Computed values

formation of CH$_3$GeH$_2$SiCl(CH$_3$)CH$_3$ from SiCl(CH$_3$)$_3$ and GeH$_2$ via gas-phase insertion by PW6B95-D3(BJ)//ωB97X-D3(BJ) (remark: the same calculation in ωB97M-V missed its lab check on activation energies) → enthalpic barrier at 298 K from infinitely separated reactants along the singlet reaction path 67.1 kJ mol⁻¹
the gas-phase protolysis SiH3N(CH3)2 + (CH3)3CNH2 → SiH2(N(CH3)2)(NHC(CH3)3) + H2 by PW6B95-D3(BJ)//ωB97X-D3(BJ) (remark: the same calculation in ωB97M-V missed its lab check on activation energies) → enthalpic barrier at 298 K from infinitely separated reactants along the singlet reaction path 130.5 kJ mol⁻¹
gas-phase oxidative addition WCp2 + Cl2 → WCp2Cl2 by PW6B95-D3(BJ)//ωB97X-D3(BJ) (remark: the same calculation in ωB97M-V missed its lab check on activation energies; spin-contaminated; strong spin-orbit coupling is left out) → enthalpic barrier at 298 K from infinitely separated reactants along the singlet reaction path 5.1 kJ mol⁻¹
gas-phase reaction of SnCl$_4$ with CH$_3$CH(CH$_3$)OH to form Sn(CH$_3$CH(CH$_3$)O)Cl$_3$ by proton transfer and HCl elimination by r2SCAN-D4//ωB97X-D3(BJ) (remark: the same calculation in ωB97M-V missed its lab check on activation energies; the saddle lies below the separated products) → enthalpic barrier at 298 K from infinitely separated reactants along the singlet reaction path 24.1 kJ mol⁻¹
gas-phase conversion of RhF$_6$ to Rh(OOH)F$_5$ via protonolysis by H$_2$O$_2$ with release of HF by PBE0-D3(BJ)//ωB97X-D3(BJ) (remark: the same calculation in ωB97M-V missed its lab check on activation energies; part of the path wasn't followed, so the barrier may be higher) → activation enthalpy ΔH‡ at 298 K (quartet pathway, relative to isolated reactants) -92.1 kJ mol⁻¹
the gas-phase abstraction Co(EtCp)2 + OH → Co(cyclo[C(CHCH3)CHCHCHCH])(EtCp) + H2O by PBE0-D3(BJ)//ωB97X-D3(BJ) (remark: the same calculation in ωB97M-V missed its lab check on activation energies) → activation enthalpy at 298 K relative to the separated reactants on the triplet surface -50.4 kJ mol⁻¹
gas-phase conversion of SiH$_2$IOH to SiH$_2$(OH)$_2$ via protonolysis by H$_2$O with release of HI by r2SCAN-D4//ωB97X-D3(BJ) (remark: the same calculation in ωB97M-V missed its lab check on activation energies) → enthalpic barrier at 298 K from infinitely separated reactants along the singlet reaction path 37.5 kJ mol⁻¹
the gas-phase protolysis TaH3Cp2 + HCOOH → TaH3(HCOO)Cp + CpH by PW6B95-D3(BJ)//ωB97X-D3(BJ) (remark: the same calculation in ωB97M-V missed its lab check on activation energies; part of the path wasn't followed, so the barrier may be higher) → enthalpic barrier at 298 K from infinitely separated reactants along the singlet reaction path 154.8 kJ mol⁻¹
gas-phase conversion of WCl$_2$F$_4$ to WCl$_3$F$_3$ via protonolysis by HCl with release of HF by PW6B95-D3(BJ)//ωB97X-D3(BJ) (remark: the same calculation in ωB97M-V missed its lab check on activation energies) → enthalpic barrier at 298 K from infinitely separated reactants along the singlet reaction path 96.2 kJ mol⁻¹
gas-phase reaction Ir(Me-amd)(CO)$_2$ + CH$_3$CH$_2$I → Ir(Me-amd)(C$_2$H$_5$)I(CO)$_2$, Me-amd: N,N'-dimethylacetamidinate by ωB97M-V//ωB97X-D3(BJ) (remark: this method missed its lab check on activation energies; backside and radical paths weren't searched) → enthalpic barrier at 298 K from infinitely separated reactants along the singlet reaction path 163.0 kJ mol⁻¹
the gas-phase protolysis NiCl2 + HBr → NiBrCl + HCl by PBE0-D3(BJ)//ωB97X-D3(BJ) (remark: the same calculation in ωB97M-V missed its lab check on activation energies; the saddle lies below the separated products) → activation enthalpy at 298 K relative to the separated reactants on the triplet surface -39.2 kJ mol⁻¹
IrCl₃ + N₂O → IrOCl₃ + N₂ (O transfer, gas phase) by PBE0-D3(BJ)//ωB97X-D3(BJ) (remark: the same calculation in ωB97M-V missed its lab check on activation energies; strong spin-orbit coupling is left out; a far lower saddle may exist) → activation enthalpy at 298 K relative to the separated reactants on the triplet surface 52.8 kJ mol⁻¹
gas-phase insertion Ti(N(CH3)2)2Cl2 + SiCl2 → Ti(N(CH3)2)2(SiCl3)Cl by ωB97M-V//ωB97X-D3(BJ) (remark: this method missed its lab check on activation energies) → enthalpic barrier at 298 K from infinitely separated reactants along the singlet reaction path -34.1 kJ mol⁻¹
vapor-phase conversion of Ta(CH$_3$)$_3$I$_2$ and Al(CH$_3$)$_3$ into Ta(CH$_3$)$_4$I and Al(CH$_3$)$_2$I by exchange of ligands by ωB97M-V//ωB97X-D3(BJ) (remark: not checked against measurements; the saddle lies below the separated products; a lower saddle may exist) → enthalpic barrier at 298 K from infinitely separated reactants along the singlet reaction path -16.8 kJ mol⁻¹
reaction of CrO$_2$Cl$_2$ with Si$_2$Cl$_6$ to form CrO$_2$(SiCl$_3$)Cl and SiCl$_4$ in the gas phase by PW6B95-D3(BJ)//ωB97X-D3(BJ) (remark: not checked against measurements) → enthalpic barrier at 298 K from infinitely separated reactants along the singlet reaction path 192.5 kJ mol⁻¹
gas-phase ligand exchange Ti(N(CH3)2)3Cp + AlCl3 → Ti(N(CH3)2)2CpCl + Al(N(CH3)2)Cl2 by PBE0-D3(BJ)//ωB97X-D3(BJ) (remark: not checked against measurements; the saddle lies below the separated products) → enthalpic barrier at 298 K from infinitely separated reactants along the singlet reaction path -129.0 kJ mol⁻¹
formation of Ru(OH)BrF$_4$ from RuOF$_4$ and HBr via gas-phase addition by r2SCAN-D4//ωB97X-D3(BJ) (remark: not checked against measurements; spin-contaminated; a far lower saddle may exist) → enthalpic barrier at 298 K from infinitely separated reactants along the singlet reaction path 82.8 kJ mol⁻¹
formation of MoO(HCOO)(OH)Cl$_2$ from MoO$_2$Cl$_2$ and HCOOH via gas-phase addition by r2SCAN-D4//ωB97X-D3(BJ) (remark: not checked against measurements) → enthalpic barrier at 298 K from infinitely separated reactants along the singlet reaction path -5.8 kJ mol⁻¹
gas-phase protolysis Ru(acac)3 + HI → Ru(acac)2I + Hacac, Hacac: acetylacetone (enol), acac: acetylacetonate by PBE0-D3(BJ)//ωB97X-D3(BJ) (remark: the same calculation in ωB97M-V missed its lab check on activation energies) → enthalpy barrier at 298 K with respect to the free reactants on the doublet potential energy surface 52.6 kJ mol⁻¹
gas-phase abstraction reaction of Br atoms with SiH$_2$I$_2$ to give SiHI$_2$ and HBr by ωB97M-V//ωB97X-D3(BJ) (remark: this method missed its lab check on activation energies; the saddle lies below the separated products) → enthalpy barrier at 298 K with respect to the free reactants on the doublet potential energy surface -0.4 kJ mol⁻¹
homogeneous gas-phase step Rh(Me-amd)(CO)$_2$ + Cl ⟶ Rh(CH$_3$NC(CH$_3$)NCH$_2$)(CO)$_2$ + HCl, with Me-amd = N,N'-dimethylacetamidinate, Me-amd: N,N'-dimethylacetamidinate by PBE0-D3(BJ)//ωB97X-D3(BJ) (remark: the same calculation in ωB97M-V missed its lab check on activation energies; the saddle lies below the separated products) → enthalpy barrier at 298 K with respect to the free reactants on the doublet potential energy surface -79.7 kJ mol⁻¹
the gas-phase protolysis WH(O)Cl3 + H2 → WH2(O)Cl2 + HCl by PW6B95-D3(BJ)//ωB97X-D3(BJ) (ωB97X-V for some structures) (remark: the same calculation in ωB97M-V missed its lab check on activation energies) → enthalpic barrier at 298 K from infinitely separated reactants along the singlet reaction path 113.4 kJ mol⁻¹
gas-phase oxidative addition Rh(EtCp) + HI → RhH(EtCp)I by PBE0-D3(BJ)//ωB97X-D3(BJ) (remark: the same calculation in ωB97M-V missed its lab check on activation energies) → activation enthalpy at 298 K relative to the separated reactants on the triplet surface -74.0 kJ mol⁻¹
vapor-phase conversion of SiH$_2$ClCH$_3$ and Al(CH$_3$)$_3$ into SiH$_2$(CH$_3$)$_2$ and Al(CH$_3$)$_2$Cl by exchange of ligands by CCSD(T)//ωB97X-D3(BJ) (remark: not checked against measurements) → enthalpic barrier at 298 K from infinitely separated reactants along the singlet reaction path 81.1 kJ mol⁻¹
gas-phase protolysis Ti(N(CH3)2)2Cl2 + CH3OH → Ti(N(CH3)2)2(CH3O)Cl + HCl by PBE0-D3(BJ)//ωB97X-D3(BJ) (remark: the same calculation in ωB97M-V missed its lab check on activation energies; the saddle lies below the separated products) → enthalpic barrier at 298 K from infinitely separated reactants along the singlet reaction path 8.7 kJ mol⁻¹
vapor-phase conversion of WH(O)F$_3$ and AlH$_3$ into WH$_2$(O)F$_2$ and AlH$_2$F by exchange of ligands by CCSD(T)//ωB97X-D3(BJ) (ωB97X-V for some structures) (remark: not checked against measurements; the saddle lies below the separated products; its basis overbinds saddles with such heavy atoms, so the barrier is probably too low) → enthalpic barrier at 298 K from infinitely separated reactants along the singlet reaction path -79.8 kJ mol⁻¹
the gas-phase abstraction Rh(MeCp)(chd) + NH2 → Rh(cyclo[CH2CHCHCHCHCH])(MeCp) + NH3, chd: 1,3-cyclohexadiene by ωB97M-V//ωB97X-D3(BJ) (remark: this method missed its lab check on activation energies) → enthalpy barrier at 298 K with respect to the free reactants on the doublet potential energy surface -3.5 kJ mol⁻¹
the gas-phase abstraction IrH(PF3)4 + H → Ir(PF3)4 + H2 by r2SCAN-D4//ωB97X-D3(BJ) (remark: the same calculation in ωB97M-V missed its lab check on activation energies; strong spin-orbit coupling is left out) → enthalpy barrier at 298 K with respect to the free reactants on the doublet potential energy surface -15.6 kJ mol⁻¹
gas-phase abstraction Sc(acac)3 + OH → Sc(CH3C(O)CHC(CH2)O)(acac)2 + H2O, acac: acetylacetonate by ωB97M-V//ωB97X-D3(BJ) (remark: this method missed its lab check on activation energies) → enthalpy barrier at 298 K with respect to the free reactants on the doublet potential energy surface -14.6 kJ mol⁻¹
gas-phase conversion of SiH$_2$I$_2$ to PH$_2$SiH$_2$I via protonolysis by PH$_3$ with release of HI by PW6B95-D3(BJ)//ωB97X-D3(BJ) (remark: the same calculation in ωB97M-V missed its lab check on activation energies) → enthalpic barrier at 298 K from infinitely separated reactants along the singlet reaction path 99.0 kJ mol⁻¹
gas-phase conversion of WO$_2$(OH)Cl to WO$_2$(OH)$_2$ via protonolysis by H$_2$O with release of HCl by PW6B95-D3(BJ)//ωB97X-D3(BJ) (remark: the same calculation in ωB97M-V missed its lab check on activation energies) → enthalpic barrier at 298 K from infinitely separated reactants along the singlet reaction path 40.3 kJ mol⁻¹
gas-phase reaction Hf(CH3)2Cp2 + Si(OH)3(Si(OH)3) → Hf(Si(OH)3)(CH3)2Cp + Si(OH)3(cyclo[CHCHCHCHCH]), second reactant: a molecular model of an oxygen vacancy, which is an Si-Si bond; surface modeled: silica by ωB97M-V//ωB97X-D3(BJ) (remark: not checked against measurements; the saddle lies below the separated products; another of the model's groups binds in the highest saddle, which may lie too low; part of the path wasn't followed, so the barrier may be higher; a far lower saddle may exist) → enthalpic barrier at 298 K from infinitely separated reactants along the singlet reaction path 123.3 kJ mol⁻¹